{"formula": "hexagonal CmHBr2", "sg": "#194", "case": "for T = 600 K", "xc": "r²SCAN+rVV10", "median MFP of heat-carrying phonons [nm]": 18, "median group velocity of heat-carrying phonons [km s⁻¹]": 2.0, "median τph (heat carriers) [ps]": 8.2}
{"formula": "Cs2NaBi", "sg": "P63/mmc", "case": "at 300 K", "xc": "r²SCAN+rVV10", "phonon frequency at which cumulative κ_lat reaches 50% of the total [cm-1]": 26, "phonon frequency at which cumulative κ_lat reaches 90% of the total [cm-1]": 54}
{"formula": "tetragonal H5PtRb3", "sg": "#127", "xc": "r²SCAN", "u_rms of Rb along c at 298 K [Å]": 0.193, "298 K rms displacement ⟨u_⊥c²⟩^(1/2) of rubidium atoms [Å]": 0.196, "u_rms of Pt along c at 298 K [Å]": 0.135, "298 K rms displacement ⟨u_⊥c²⟩^(1/2) of platinum atoms [Å]": 0.148, "u_rms of H along c at 298 K [Å]": 0.210, "298 K rms displacement ⟨u_⊥c²⟩^(1/2) of hydrogen atoms [Å]": 0.259}
{"formula": "tetragonal Pt12Si5", "sg": "#87", "case": "Si 2p core electrons, reference: silicon, in space group 227", "xc": "r²SCAN", "binding energy with respect to EF [eV]": 100.22, "chemical shift of the core level [eV]": 1.43, "initial-state term of the binding energy shift ΔEB [eV]": 1.58, "final-state contribution to the CLS [eV]": -0.15}
{"formula": "trigonal Ba2SrTe3", "sg": "#164", "xc": "r²SCAN + SOC", "σ/τ (undoped, 900 K) [×10¹⁸ per Ω m s]": 0.00022}
{"formula": "trigonal BiO6ScTe", "sg": "#163", "case": "for T = 600 K", "xc": "r²SCAN", "a-axis lattice thermal conductivity of a single 100 nm grain [W m-1 K-1]": 1.9, "b-axis lattice thermal conductivity of a single 100 nm grain [W m-1 K-1]": 1.9, "κL ∥ c (within one 100 nm grain) [W m-1 K-1]": 1.7}
{"formula": "Sr2ZnAsP", "sg": "Cmc21", "xc": "r²SCAN+rVV10", "remark": "without LO-TO splitting", "highest-frequency Γ mode without LO–TO splitting [cm-1]": 266}
{"formula": "cubic OS3Zn4", "sg": "#215", "xc": "r²SCAN", "constant-volume specific heat (Cv, 298 K) [J/(g K)]": 0.472}
{"formula": "tetragonal cobalt thiogallate", "sg": "#121", "case": "for T = 600 K", "xc": "r²SCAN", "lattice component of thermal conductivity (κl) [W m-1 K-1]": 8.1, "lattice contribution to thermal conductivity in the isotopically pure limit [W m-1 K-1]": 8.2, "phonon thermal conductivity κph in grains of size 100 nm [W m-1 K-1]": 4.7, "thermal diffusivity α (lattice only) [mm²/s]": 4.2, "constant-volume heat capacity [MJ/(m³ K)]": 1.95, "heat-capacity-weighted anharmonic linewidth-to-frequency ratio in percent": 1.5}
{"formula": "rhombohedral CdK2O6Se2", "sg": "#166", "case": "electrons in the conduction band", "xc": "r²SCAN + SOC", "S (600 K, doping 1e+18 cm⁻³) [uV/K]": -600, "S (600 K, doping 1e+19 cm⁻³) [uV/K]": -404, "S (600 K, doping 1e+20 cm⁻³) [uV/K]": -229, "S (600 K, doping 1e+21 cm⁻³) [uV/K]": -131}
{"formula": "tetragonal AsO4Rh", "sg": "#109", "xc": "r²SCAN + SOC", "remark": "The undoped crystal's own electrons and holes change the coefficient by 10 μV/K or more up to 10¹⁹ per cm³ at 300 K, up to 10²⁰ at 600 K and up to 10²¹ at 900 K, and the second set's often at heavier doping and lower temperature too. Those values, of which some even have their sign reversed, hang on the gap, and on giving electrons and holes the same relaxation time. r2SCAN usually makes a gap too narrow. HSE06 gives these bands a gap of 1.50 eV", "intrinsic carrier concentration ni at T = 300 K [cm^-3]": 4.2e+17, "intrinsic carrier concentration ni at T = 600 K [cm^-3]": 1.6e+19, "intrinsic carrier concentration ni at T = 900 K [cm^-3]": 6.9e+19}
{"formula": "rhombohedral Ag3SSe3Ta", "sg": "#160", "xc": "r²SCAN+rVV10", "constant-volume specific heat (Cv, 298 K) [J/(g K)]": 0.244}